Compound, Space group, System, Functional, Remark, Result, observed
Sn, "P6_3/mmc, no. 194", -, DFT-r2SCAN, -, incompressibility 43 GPa, "Sn (I41/amd): bulk modulus 52 GPa (polycrystal, annealed, commercial purity)"
VTi3C3N, "R3m, no. 160", -, DFT-PBEsol, -, single-crystal elastic constant C33 541.2 GPa; single-crystal elastic constant C44 225.8 GPa; polycrystalline Poisson's ratio ν (Hill average) 0.207; polycrystalline longitudinal sound velocity 10.31 km s⁻¹; S-wave velocity of the polycrystalline material 6.266 km s⁻¹; elastic-constant Debye temperature TD 975.5 K, -
GaSe, Fm-3m, -, PET-OMat-S (machine-learned potential), -, relative energy E_rel (reference: I4/mmm structure) -2.22 meV atom⁻¹, -
Ru2MoAl3, "P4/mmm, no. 123", -, SevenNet-0 (machine-learned potential), -, min. optical phonon freq. at Γ (imag. as negative) 81.84 cm-1, -
ZnRu3Ta8, "P4/mmm, no. 123", at 8 GPa, DFT-HSE06, -, calculated E_gap 0.00 eV, -
BaScCuSe3, Cmcm, +1.5% uniaxial strain along [100], DFT-r2SCAN, -, calculated minimum direct energy gap 1.168 eV, -
BiInCu2, "Pmm2, no. 25", -, DFT-HSE06, -, min. optical phonon freq. at Γ (imag. as negative) -35.18 cm-1, -
BaSeCl, "C2/m, no. 12", -, DFT-r2SCAN, -, average electron effective mass 1.27 m_0, -
BeCd4S5, I-4, +2.25% biaxial strain in the (001) plane, DFT-HSE06, -, calculated E_gap 2.48 eV, -
Tl2IrSbO8, "Cmmm, no. 65", -, DFT-HSE06, -, max. atomic spin moment ms 1.197 μ_B, -
C6BrI2N3O6, "C2, no. 5", -, DFT (LDA), -, hole effective mass mh* harmonically averaged over directions 1.756 m_0, -
Sn3Hf2Te10, "C2/m, no. 12", -, r2SCAN+D3(BJ), -, mean bond length between the Te site and its 3 nearest neighbours 2.931 Å, -
Fe3VZr2, "R-3m, no. 166", spins 120° order, WC, -, total magnetic moment per atom 0.00 μB/atom, -
Al4PbBaS8, "P422, no. 89", -, DFT-HSE06, -, calculated E_gap 4.05 eV, -
Cu3TiZr2, "P4/mmm, no. 123", -, DFT-PBEsol, -, average DOS within approximately ±0.2 eV of the Fermi level 1.226 states/eV per atom; electron spin polarization in an energy window around EF 2.73 %; max. atomic spin moment ms 0.105 μ_B, -
VCoNiSi3, R3m, -, DFT-r2SCAN, -, volume per atom 13.0 Å³ per atom, -
Hg4BeTe5, "I-4, no. 82", +1.6% biaxial strain in the (001) plane, DFT-PBEsol, -, strain energy 2.176 meV atom⁻¹; mean in-plane normal stress in the tension-positive convention 0.701 GPa, -
Mn3Ni2IrSi6, C2/m, -, HSE12s, -, average DOS within approximately ±0.4 eV of the Fermi level 0.209 states/eV per atom, -
Ga2S2Te, "I4_1md, no. 109", "+1% uniaxial strain along [100], other dimensions held", LAK, -, calculated minimum direct energy gap 2.845 eV, -
TiTe3, "P4/mmm, no. 123", -, HSE12s, -, max. atomic spin moment ms 1.652 μ_B, -
ScLaSe3, P21/m, -, DFT-PBEsol, -, volume per atom 26.1 Å³ per atom, -
RuGdNaH6, "F-43m, no. 216", -, DFT-HSE06, -, total magnetic moment per atom 0.78 μB/atom, -
PtCoO4, "I4_1md, no. 109", spins ferromagnetic, rMS-RPBEl, doubtful: it includes the strain energy of another functional's geometry, heat of formation -0.55 eV per atom, -
InMo3O9, "P6mm, no. 183", +1.2% uniaxial strain along [0001], DFT-r2SCAN, -, calculated E_gap 0.00 eV, -
InAu5Pd6, "P2/m, no. 10", -, DFT-HSE06, -, heat of formation -0.31 eV per atom, -
YGe3, "Cmcm, no. 63", at 2 GPa, DFT-r2SCAN, -, length of lattice vector a 3.981 Å; lattice parameter b 20.91 Å; cell parameter along the c axis 3.878 Å; theoretical density 6.313 g/cm^3; average nearest-neighbor distance ⟨dNN⟩ 2.590 Å; distance from yttrium to the closest atom in its first coordination shell 2.939 Å, -
TiSn2S3Se3, R3, +2% uniaxial strain along [11-20], PET-OMat-S+D3(BJ) (machine-learned potential), -, volume per atom 23.0 Å³ per atom, -
Pt2HfSe5Te, "P3m1, no. 156", -, rVV10, -, theoretical density 8.363 g/cm^3; average nearest-neighbor distance ⟨dNN⟩ 2.637 Å; length of lattice vector a 3.835 Å; cell parameter along the c axis 17.01 Å; mean bond length between the Hf site and its 6 nearest neighbours 2.802 Å, -
In4Se3S2, "C2/m, no. 12", -, DFT (LDA), -, average DOS within approximately ±0.2 eV of the Fermi level 0.256 states/eV per atom, -
GaSc5N6, "C2/m, no. 12", +2% biaxial strain in the (001) plane, DFT-r2SCAN, doubtful, average electron effective mass 0.34 m_0, -
Zn2Co4HfGe, "P4/mmm, no. 123", -, MACE-MPA-0 (machine-learned potential), -, incompressibility 187 GPa, -
Ba6Re2N6O, R-3, -1.6% biaxial strain in the (0001) plane, SOGGA, -, calculated E_gap 0.00 eV, -